First-principles data

[r2SCAN] low-density amorphous InGaZnO₄ (5.53 g/cm³), O atom (bonded to 1 In, 1 Ga and 1 Zn at 1.83 to 2.14 Å), defect-free, quenched sample 1 (remark: such values missed their lab check; a learned potential made the glass): ¹⁷O quadrupole coupling constant (C_Q) = -3.86 MHz, electric field gradient asymmetry parameter = 0.74